crystal, space group, case, functional, remark, result
SrPdPt, Imma, "(011) surface, ending in half a plane of Pd over Sr", r²SCAN, -, directionally averaged tensile surface stress 2.6 N/m
W0.733Mo0.267C, P-6m2, random alloy, r²SCAN, -, mixing enthalpy ΔH_mix 0.9 meV/atom; enthalpic interaction parameter 0.009 eV per shared site; ρ_calc 13.77 g/cm³; relative volume of mixing ΔV_mix/V_Vegard 0.0 %
AgGeSbO5, C2/c, "oxygen vacancy defect (v(O)), site 4e, (x, y, z) = (0, 0.08, 0.25), μ limit with the lowest defect E_form", r2SCAN with HSE06 band edges, -, formation energy at the VBM for charge state 0 1.97 eV; formation energy at the VBM for charge state -1 3.95 eV; formation energy at the VBM for charge state -2 6.21 eV
BaHf4S8, R-3m, "(0001) surface, ending in 4 S over 4 Hf", r2SCAN+rVV10, -, work function Φ 5.04 eV
rock salt SrTe, Fm-3m, self-trapped hole polaron, r2SCAN+rVV10, no self-trapped carrier was found, energy gain of the trapped state over the delocalized state 0.00 eV
UO2Cl2, Pnma, "chlorine-on-oxygen antisite (Cl(O)), Wyckoff position 4c at (0.3, 0.25, 0.94)", r2SCAN with HSE06 band edges, -, "0–0 transition energy for electron capture starting from charge state +1 1.99 eV; Franck–Condon relaxation energy on electron trapping by the +1 charge state 0.56 eV; avg. phonon energy (e⁻ capture at q = +1) 61 meV; Huang–Rhys factor S (lower bound, electron capture, q = +1) 9.1; classical barrier height E_b for radiationless electron capture at defect charge +1 0.93 eV; E_em (radiative e⁻ capture, initial charge +1) 1.44 eV"
orthorhombic FeSe2, -, "oxygen replacing selenium (O(Se)), in the growth environment that most promotes this defect", r2SCAN with HSE06 band edges, further charges may be stable, formation energy at the VBM for charge state +2 2.00 eV; formation energy at the VBM for charge state +1 2.50 eV; formation energy at the VBM for charge state 0 2.99 eV; formation energy at the VBM for charge state -1 3.90 eV; formation energy at the VBM for charge state -2 5.32 eV
Pt2ScSi, Cmcm, "(001) facet, top layer a half layer of ScSi, then Pt", r²SCAN, -, surface energy σ 2.18 J/m²
Ba2Ca2BiSbS, I4mm, "(112) surface, ending in half a plane of S over Sb, from the bulk band edges", r2SCAN+rVV10, -, ionization potential 4.15 eV
AlCuTeO6, P4_2nm, "(100) facet, top layer 3 O, then CuAlTe, pattern: 1 of 2 that end so", r²SCAN, -, atom-projected moment m of the Cu atoms closest to the surface 0.21 Bohr magnetons
YInB2O6, R-3, "(10-14) facet, top layer O, then O and YInB2O2", r²SCAN, -, surface energy σ 0.92 J/m²
SnS1−xSex (x = 0.9), Pnma, disordered solid solution, HSE, -, "band gap to the lowest conduction state at the zone centre (Γ) 1.29 eV; conduction band edge near k = (0, 0.49, 0.12) relative to the VBM 1.36 eV; conduction band edge near k = (0, 0, 0.16) relative to the VBM 1.42 eV"